First-principles data

| Crystal | Symmetry | System | Theory | Formation enthalpy [eV per atom] | observed |
|---|---|---|---|---|---|
| KLaO$_2$ | R-3m | - | DFT-r2SCAN | -2.9 | - |
| Ca3CdZr2Ti2O12 | P42 | - | DFT-r2SCAN | -3.3 | - |
| Ti$_3$OsB$_4$ | Pmmm | - | DFT-r2SCAN | -1.0 | - |
| beta-molybdenum monoboride | - | - | DFT-r2SCAN | -0.5 | MoB (phase not stated): formation enthalpy = -21 kcal/mol (298 K) |
| V$_4$CN | P-3m1 | - | r2SCAN+rVV10 | -0.8 | - |
| Ca4PtSn3 | P4/mmm | - | DFT-PBEsol | -0.7 | - |
| Ge2Si2O7 | C2/c | - | DFT-r2SCAN | -2.3 | - |
| Tb$_3$Zn$_2$Ga | P-3m1 | - | DFT-r2SCAN | -0.5 | - |
| BaCuSi$_2$BS$_7$ | P3$_1$ | - | DFT-r2SCAN | -0.9 | - |
| TlGaO3 | C2/m | - | r2SCAN+rVV10 | -1.4 | - |
| Li$_2$ZnBe$_3$B$_2$O$_8$ | P-4 | - | DFT-r2SCAN | -2.5 | - |
| Sc$_4$CuBi$_2$ | P-4m2 | - | r2SCAN+rVV10 | -0.5 | - |
| HfWB3 | Cmcm | - | DFT-r2SCAN | -0.8 | - |
| MgNb$_2$N$_2$ | R-3m | non-spin-polarized | vdW-DF-cx | -1.0 | - |
| MnFeCoRh | F-43m | - | DFT-r2SCAN | -0.3 | - |
| ScTi$_3$V$_4$W$_4$B$_8$C$_4$ | Pmm2 | - | DFT-r2SCAN | -0.7 | - |
| Zr2Ta2GaB6 | R-3m | - | DFT-r2SCAN | -0.8 | - |
| NH4NaLi2Lu3Be2F17 | R3 | - | DFT-r2SCAN | -3.2 | - |
| CsK$_2$YNb$_2$O$_8$ | P3m1 | - | DFT-r2SCAN | -2.8 | - |
| V2ReCo | P4/mmm | - | DFT-r2SCAN | -0.3 | - |
| Cs$_3$NaGe$_9$ | P4 | - | DFT-r2SCAN | -0.1 | - |
| TaMoC | Pnma | - | DFT-r2SCAN | -0.4 | - |
| Hf2ReAl | P4/mmm | - | DFT-r2SCAN | -0.5 | - |
| Ru2VGe | Fm-3m | - | DFT-r2SCAN | -0.4 | - |